When Zn3PbSe2STe [Cm, monoclinic] (on the lattice of CdZn3Se2STe) is calculated with PBEsol (remark: doubtful: this method may have relaxed the cell to another structure than the given one), the lowest optical phonon at the zone centre (negative if imaginary) is 36.10 cm⁻¹.
We ran HSE06 on Na2RbH2F [I4/mmm, tetragonal] and found that its lowest optical phonon at the zone centre (negative if imaginary) is -154.3 cm⁻¹.
When Ag2PdMg4 [R-3m, rhombohedral] is calculated with PBEsol, the lowest optical phonon at the zone centre (negative if imaginary) is 71.28 cm⁻¹, the resistivity from phonons at 300 K (in the basal plane) is 6.061 μΩ cm, the resistivity from phonons at 300 K (along c) is 8.949 μΩ cm, the electron-phonon coupling constant λ is 0.241 and the electrons' mean free path at 300 K is 18.43 nm.
When Zn4HgSe4Te [Imm2, orthorhombic] is calculated with PBEsol, the lowest optical phonon at the zone centre (negative if imaginary) is 26.71 cm⁻¹.
We ran HSE06 on ZnV3 [Pm-3n, cubic] and found that its lowest optical phonon at the zone centre (negative if imaginary) is -107.1 cm⁻¹.
When BaAgSn3 [I4mm] (on the lattice of BaCuSn3) is calculated with PET-OMat-S (machine-learned potential), the lowest optical phonon at the zone centre (negative if imaginary) is 55.11 cm⁻¹.
When Au9Pt2Ni [C2/m, monoclinic] is calculated with EAM (force field), the lowest optical phonon at the zone centre (negative if imaginary) is 36.69 cm⁻¹.
When SnInYSrO6 [R3, rhombohedral] is calculated with r²SCAN+D3(BJ)-ATM, the lowest optical phonon at the zone centre (negative if imaginary) is 109.6 cm⁻¹, the mean electronic relative permittivity is 3.914, the long-wavelength refractive index (mean over directions) is 1.978 and the birefringence (extraordinary less ordinary index) is -0.061.
When AuNa3O [Pm-3m, cubic] (+1% biaxial strain in the (001) plane) is calculated with PBEsol, the lowest optical phonon at the zone centre (negative if imaginary) is 78.16 cm⁻¹.
We ran LDA on Sn2Ca [P-3m1, trigonal] (+3% uniaxial strain along [11-20]) and found that its lowest optical phonon at the zone centre (negative if imaginary) is 138.0 cm⁻¹.
We ran MACE-MPA-0 (machine-learned potential) on Ce2TeH4 [R-3m, rhombohedral] and found that its lowest optical phonon at the zone centre (negative if imaginary) is 76.68 cm⁻¹.
We ran PET-MAD-S 1.6+D3(BJ) (machine-learned potential) on WSc2N4 [Fddd, orthorhombic] and found that its lowest optical phonon at the zone centre (negative if imaginary) is 95.18 cm⁻¹.